compound, symmetry, case, functional, remark, extrinsic diffusion activation energy (fixed vacancy concentration) [eV]
niobium nitride, P-6m2, "vacancy-assisted Li migration, on the Nb sublattice, in a pair with one Nb vacancy", RPBE on r2SCAN geometries, the same calculation in r2SCAN missed its lab check, 1.42
IrSi, Pnma, "Ta migration by the vacancy mechanism, on Ir's site, paired with a vacancy of Ir, axes b < a < c", RPBE on r2SCAN geometries, the same calculation in r2SCAN missed its lab check; an upper bound, 2.82
molybdenum phosphide, P-6m2, "vacancy-assisted Cr migration, on the Mo sublattice, in a pair with one Mo vacancy", PBEsol on r2SCAN geometries, the same calculation in r2SCAN missed its lab check, 4.08
Mo3Al, Pm-3n, "In migration by the vacancy mechanism, on Mo's site, paired with a vacancy of Mo", r²SCAN, this method missed its lab check; an upper bound, 2.50
Al3Ni2, P-3m1, "vacancy-assisted Ca migration, on the Ni sublattice, in a pair with one Ni vacancy", optB86b-vdW on r2SCAN geometries, the same calculation in r2SCAN missed its lab check; an upper bound, 0.81
pentatitanium trisilicide, P63/mcm, "vacancy-assisted Os migration, on the Ti sublattice, in a pair with one Ti vacancy", r²SCAN, this method missed its lab check, 3.25
TiRu, Pm-3m, "vacancy-assisted Os migration, on the Ru sublattice, in a pair with one Ru vacancy", RPBE on r2SCAN geometries, the same calculation in r2SCAN missed its lab check, 4.74
vanadium nitride, P-6m2, "vacancy-assisted Ag migration, on the N sublattice, in a pair with one N vacancy", r²SCAN, this method missed its lab check; an upper bound, 2.43